DFT results

Q: What does r2SCAN+rVV10 give for Be₇CdS₅Se₃ in P3m1?
A: The energy of formation is -1.03 eV per atom.

Q: What does r²SCAN give for Hg₂GeSe₄ in I-42m?
A: The energy of formation is -0.28 eV per atom.

Task: estimate the rev-vdW-DF2 result for Ta₈Te₃ in R-3m.
Answer: energy of formation 0.35 eV per atom

Q: What does GAM give for CdMn₈Ta₃ in P3m1 (remark: doubtful: it includes the strain energy of another functional's geometry)?
A: The energy of formation is 0.26 eV per atom.

Q: What does r²SCAN give for CaS2O5 in C2/c (remark: doubtful: it includes the strain energy of another functional's geometry)?
A: The energy of formation is -1.87 eV per atom.

Q: What does r²SCAN give for RbAgHgSe2 in I-4m2?
A: The energy of formation is -0.60 eV per atom.

Task: estimate the SevenNet-l3i5 (machine-learned potential) result for Cu₅Pd₂ in C2/c.
Answer: energy of formation -0.10 eV per atom

Q: What does LDA give for Ag₃ClI₂ in Imm2 (remark: doubtful: it includes the strain energy of another functional's geometry)?
A: The energy of formation is -0.42 eV per atom.

Q: What does PBEsol give for HfTiScN in P-3m1?
A: The energy of formation is -0.99 eV per atom.

Task: estimate the PBEsol result for ZrPd2NiGe2 in P-4m2.
Answer: energy of formation -0.37 eV per atom

Task: estimate the LDA result for Hf₂SnBaO₆ in Pmm2 (remark: doubtful: it includes the strain energy of another functional's geometry).
Answer: energy of formation -3.24 eV per atom

Task: estimate the PBEsol result for AlCdCl₅ in Immm.
Answer: energy of formation -1.22 eV per atom

Q: What does MACE-MPA-0 (machine-learned potential) give for Nb2Co2GaP in I-42d?
A: The energy of formation is -0.38 eV per atom.

Task: estimate the LDA result for TiPtS4 in P-3m1 (remark: doubtful: it includes the strain energy of another functional's geometry).
Answer: energy of formation -0.98 eV per atom

Q: What does r²SCAN give for CoRh₂Nb in P4/mmm?
A: The energy of formation is -0.36 eV per atom.

Task: estimate the PBEsol+D3 result for Tl₂KCsSe₄ in I422 (I422 configuration, 33% heteroatomic pairs) (remark: doubtful: it includes the strain energy of another functional's geometry).
Answer: energy of formation -0.79 eV per atom